Q: What does MS0 give for the TaN(110) surface (space group I4_1md) (5.1 Å thick film)?
A: The calculated minimum vertical band gap is 0.644 eV.